When an O atom (bonded to 1 In and 3 Zn; 3.31 Å from the defect) at an O vacancy holding two H (charge +2; as one H on metal and a hydroxyl; the missing O was bonded to 1 In, 1 Ga and 2 Zn; nearest metals Ga at 1.8 Å, In at 2.1 Å, Zn at 2.4 Å, Zn at 2.5 Å and In at 3.5 Å) in amorphous InGaZnO4 (cooled at 270 K/ps) is calculated with r2SCAN (remark: not checked against measurements; a learned potential made the glass; without the cell's charged background, about 0.2 eV higher per unit of positive charge; with the core hole its sign may differ), the initial-state oxygen 1s core-electron binding energy minus its mean value in the film without defects is -0.17 eV and the change in the atom's initial-state O 1s binding energy on introducing the defect is 0.03 eV.
When the band of the O-H stretch of OH bonded to Hf and Si (one mode per cell) at the reacting site after the step O-HfCl3* + H2O → O-HfCl2(OH)* + HCl (earlier: HfCl4 binds at O-H and loses Cl as HCl) on low-cristobalite SiO$_2$(101) (single-silanol coverage: 4.9 nm⁻²) (1.6 nm² cell) is calculated with rev-vdW-DF2 (remark: such values missed their lab check in r2SCAN+rVV10; the product may have lower forms), the harmonic normal-mode frequency is 3584 1/cm.
We ran r2SCAN on r2SCAN+rVV10 geometries on a surface O atom (bonded to Hf, and to Hf of the adsorbate; accepting an H bond from O; level with the adsorbate-free surface's top heavy atom) beside the adsorbed product of the step O-H* + Hf(NEtMe)4 → O-Hf(NEtMe)3* + HNEtMe on monoclinic HfO$_2$($\bar{1}$11) hydroxylated to 2.3 bridged and 2.3 terminal OH groups/nm² (coverage 0.76 per nm²) (remark: the product may have lower forms) and found that its ground-state partial charge on O from Bader analysis is -1.24 e and its Bader atomic charge q(O) in the core-hole final state, hole charge counted is -0.75 e.
When the reaction N-H* + Mo(NtBu)2(NMe2)2 → N-Mo(NtBu)2(NMe2)* + HNMe2 (Mo(NtBu)2(NMe2)2 = bis(tert-butylimido)bis(dimethylamido)molybdenum) at a full inhibitor layer of acetic acid (bound by AcOH + NH2* → C2H3O2* + NH3; 4.3 per nm²), less one molecule per cell, on amorphous Si$_3$N$_4$ with 4.3×10¹⁴ cm⁻² NH$_2$ and 4.3×10¹⁴ cm⁻² NH (1.16 nm² cell) is calculated with r2SCAN+rVV10 (remark: an unconfirmed saddle; one patch of a glass that a learned potential made; the slab has a lower form), the shorter of the two reacting H-N distances at the TS is 1.04 Å, the longer reacting H-N distance at the transition state is 2.08 Å, the shorter of the two reacting Mo-N distances at the TS is 2.15 Å and the longer reacting Mo-N distance at the transition state is 3.01 Å.
When the reaction Ru(tmm)(CO)3 → C7H5O3Ru* + H* (by C-H scission; Ru(tmm)(CO)3 = tricarbonyl(trimethylenemethane)ruthenium) at a full inhibitor layer of 1,3-dimethylimidazol-2-ylidene (bound by IMe → C5H7N2* + ½ H2; 3.8 per nm²), less one molecule per cell, on Ru(0001) (clean surface) (1.57 nm² cell, gas at 10 Pa) is calculated with transition-state theory on r2SCAN+rVV10 (remark: not checked against measurements; from a constrained structure, not a true saddle; the top may be a constrained point on the way into the layer; with estimated vibrations), the Arrhenius activation energy for reaction from the adsorbed state (250 °C) is 0.73 eV, the log10(A / s⁻¹) for the reaction from the adsorbed state at 250 °C is 12.5, the log10(k/s⁻¹) from the adsorbed state at 250 °C is 5.4, the log10(k_−1/s⁻¹) for the reverse step at 250 °C is 2.7 and the log10 of the reactive sticking probability at 250 °C is -4.9.
When a wurtzite AlN(0001) film sandwiched between Hf-terminated HfN(111) electrodes under short-circuit conditions (8 cation planes thick, rock-salt HfN strained to fit the film, abrupt single-domain model, at the interface that the polarization points away from) is calculated with r2SCAN+rVV10 (remark: not checked against measurements), the vertical distance between the outermost film cations and the electrode's surface plane is 2.34 Å, the vertical buckling in the electrode's terminating layer at the interface is 0.00 Å, the net charge of the nearer electrode half by Bader partitioning, normalised to interface area is 6.95 e/nm², the average Bader charge per N atom in the film's outermost N layer is -2.36 e and the largest outward offset of the film's N from its terminal cation layer is 0.64 Å.
When the reaction Ta(CH3OH)(CH3O)N* → Ta(CH3O)N* + CH3OH* on N-terminated ε-TaN(10-11) is calculated with r2SCAN+rVV10//rev-vdW-DF2 (remark: this method puts whole depositions too far uphill), the energy change of the surface reaction, each species adsorbed on its own is -0.04 eV.
We ran RPBE//rev-vdW-DF2 on the reaction MoCp2* + O* → Mo(Cp)* + cyclo[CH(O)CHCHCHCH]* on Mo(110) (remark: only an estimate, as no saddle converged) and found that its transition-state energy relative to the separately adsorbed reactants is 1.92 eV.
When the silicon–tin complex ($\mathrm{Si_{i}}$–$\mathrm{Sn_{Si}}$) in Si (elemental silicon) (charge +2, atom: Sn with 5 Si at 2.52 to 2.84 Å, part of the defect) is calculated with r2SCAN ΔSCF (remark: such values missed their lab check, which had only other elements; one k-point can split like atoms by about 0.3 eV), the Sn 3d binding energy minus that of tin substituting for silicon in charge state 0 is 0.87 eV, the initial-state Sn 3d binding-energy shift with respect to the Sn_Si defect with charge 0 is 0.95 eV and the final-state component of the Sn 3d CLS (vs. Sn_Si with q = 0) is -0.08 eV.
We ran B2GP-PLYP-D3(BJ)//ωB97X-D3(BJ) on gaseous InF3(SMe2) (name: (dimethyl sulfide)trifluoroindium) (remark: not checked against measurements) and found that its first vertical ionization energy is 10.98 eV, its IE_ad (cation made up of loosely associated fragments) is 9.42 eV, its EA_vert is 0.17 eV, its EA_adiab is 1.36 eV and its negative-ion vertical detachment energy is 2.80 eV.